Calculated properties

crystal & space group & case & method & remark & result & measured \\
\hline
MoAl4 & I4/m & (100) surface, 13.1 Å film & r²SCAN & - & surface energy γ 1.94 J/m² & - \\
Bi3Se4 & R-3m & Mg substituting for Bi (site 1 of 2), 1 in 12 & r2SCAN+D3(BJ)-ATM & - & substitution energy -2.44 eV & - \\
rhombohedral Nb$_{2}$V$_{3}$Mo$_{2}$(0001) surface & R-3m, no. 166 & 6.2 Å thick layer & PBEsol & - & calculated band gap 0.00 eV & - \\
Y2Au3Zn4Al & C222 & - & r²SCAN & - & cell parameter a 5.644 angstrom; b 5.668 angstrom; unit-cell edge length c 11.78 angstrom & - \\
tetragonal Y$_{4}$Ag$_{3}$Zn & P4/mmm, no. 123 & - & PET-OMat-S (machine-learned potential) & - & isotropic shear modulus μ (Hill approximation) 29.14 GPa; Young's modulus E in the Hill approximation 75.68 GPa; C11 94.30 GPa; C12 48.85 GPa; C13 45.96 GPa; C33 93.41 GPa & - \\
ZrSeTe & Cm & - & r2SCAN+D3(BJ) & - & V/N 28.5 A^3/atom & - \\
trigonal Ti$_{2}$NbAl$_{3}$(10-10) surface & P-3m1, no. 164 & 7.8 Å thick layer & PBEsol & - & mean nearest-neighbour (NN) spacing 2.654 angstrom; z$_{max}$ − z$_{min}$ of the slab's atomic positions 6.655 angstrom; separation of the closest pair of atoms 2.612 angstrom & - \\
monoclinic CuAsF$_{5}$ & C2/c, no. 15 & - & r2SCAN+rVV10 & - & total spin moment per cell 4 μ_B; largest single-site spin moment (m$_{max}$) 0.788 μ_B & - \\
cubic Y$_{6}$In$_{2}$N(111) surface & Fm-3m, no. 225 & 16.6 Å thick layer & r2SCAN+D3(BJ)-ATM & - & electronic density of states near the Fermi level (within about 0.2 eV) 0.923 states/eV per atom & - \\
As4S3Te3 & - & P substituting for Te (6-fold site) in a sheet, 1 in 6 & PBEsol & - & cell parameter a 3.831 angstrom; b 6.532 angstrom; out-of-plane distance between the outermost atoms 6.638 angstrom; doped-site bond distance d$_{avg}$, averaged over the 6 nearest neighbours 2.692 angstrom; per-atom area change ΔA/A$_{0}$ -0.883 % & - \\
orthorhombic CuSbS & Pnma, no. 62 & point defect $\mathrm{Nb_{Sb}}$, 1/8 substitution & AM05 & doubtful: it includes the strain energy of another functional's geometry & substitution energy 1.44 eV & - \\
monoclinic Sm$_{2}$Mo$_{2}$C$_{3}$(110) surface & C2/m, no. 12 & 9.8 Å thick layer & PBEsol & - & electronic density of states near the Fermi level (within about 0.2 eV) 3.044 states/eV per atom; spin polarization near E$_{F}$ 80.82 %; largest single-site spin moment (m$_{max}$) 5.526 μ_B & - \\
BaPtZnIn & R3m & (11-20) surface, 9.0 Å film & vdW-DF-cx & doubtful: it includes the strain energy of another functional's geometry & surface energy γ 0.86 J/m² & - \\
ScAgGa & P-62m & (10-10) surface, 12.8 Å film & r2SCAN+D3(BJ) & - & surface energy γ 1.74 J/m² & - \\
ZrAuIn & P63mc & Hf substituting for Zr, 1 in 12 & PET-OMat-S (machine-learned potential) & - & substitution energy 0.34 eV & - \\
tetragonal Ta$_{3}$W$_{2}$Ru & P4/mmm, no. 123 & - & MS-B86bl & doubtful: it includes the strain energy of another functional's geometry & E$_{form}$ -0.23 eV per atom & - \\
B2 IrAl & Pm-3m & Ge substituting for Ir, 1 in 16 & r²SCAN & - & electronic density of states near the Fermi level (within about 0.4 eV) 0.236 states/eV per atom & - \\
rhombohedral Ta$_{2}$RuCoSi$_{2}$ & R-3m, no. 166 & neutral point defect $\mathrm{V_{Si}}$, calculated in a cell of 24 atoms & HISS & - & electronic density of states near the Fermi level (within about 0.4 eV) 0.482 states/eV per atom & - \\
triclinic Pt$_{2}$Pd$_{4}$GeSi$_{2}$ & P1, no. 1 & neutral point defect $\mathrm{Ge_{Si}}$ (site 2 of 2), 27-site supercell, all Δμ = 0 relative to the elemental phases & r²SCAN & - & formation enthalpy 0.81 eV & - \\
cubic VW$_{3}$(110) surface & Fm-3m, no. 225 & 8.8 Å thick layer & HSE06 & - & calculated band gap 0.00 eV & - \\
orthorhombic Cu$_{2}$ZnSiSe$_{4}$ & - & point defect $\mathrm{Ag_{Si}}$, 1/4 substitution & HSE06 & - & calculated largest energy gap near the Fermi level 1.423 eV; calculated E$_{LUMO}$ − E$_{HOMO}$ 0.000 eV & undoped Cu2ZnSiSe4 (orthorhombic, wurtzite-derived, Pmn21): band gap 2.2 eV \\
Pb4SnSe2Te3 & Imm2 & (100) surface, 8.9 Å film & HSE06 & - & calculated lowest direct band-gap energy E$_{dir}$ 1.326 eV & - \\
CuAgHgSiS4 & Pc & - & r²SCAN & - & harmonic mean of the directional hole effective masses 0.569 m0; enthalpy of mixing ΔH$_{mix}$ from the Pmn21 end members Cu$_{2}$HgSiS$_{4}$ and Ag$_{2}$HgSiS$_{4}$ 2.773 meV per atom & - \\
rhombohedral Rh$_{2}$NiAl$_{4}$(0001) surface & R-3m, no. 166 & 6.7 Å thick layer & HSE06 & - & calculated band gap 0.00 eV & - \\
AuIn2 & Fm-3m & Ti substituting for In, 1 in 16 & HSE12s & - & electronic density of states near the Fermi level (within about 0.4 eV) 0.347 states/eV per atom & - \\
Ag2Ga2GeO6 & C2/m & - & MACE-MPA-0 (machine-learned potential) & - & bulk modulus 107 GPa & - \\
AgSbTe2 & P-3m1 & neutral Ag-on-Sb antisite (site 1 of 2), 36-atom cell & r²SCAN & - & electronic density of states near the Fermi level (within about 0.4 eV) 0.428 states/eV per atom & - \\
monoclinic Sr$_{2}$PtCuAl$_{4}$ & Pm, no. 6 & - & PBEsol & - & V/N 21.3 A^3/atom & - \\
cubic Ta$_{2}$NbRu & Fm-3m, no. 225 & neutral point defect $\mathrm{V_{Nb}}$, calculated in a cell of 32 atoms & r²SCAN & - & electronic density of states near the Fermi level (within about 0.4 eV) 0.654 states/eV per atom & - \\
tetragonal Ir$_{3}$RhCo$_{4}$Al$_{8}$ & P4/mmm, no. 123 & - & BEEF-vdW & - & net spin moment 0.06 μ_B/atom & - \\
orthorhombic VMo$_{5}$(100) surface & Cmmm, no. 65 & 6.6 Å thick layer & r²SCAN & doubtful & electronic density of states near the Fermi level (within about 0.2 eV) 1.009 states/eV per atom & - \\
hexagonal Nb$_{2}$CN & P6$_{3}$/mmc, no. 194 & - & HSE06 & - & calculated band gap 0.00 eV & - \\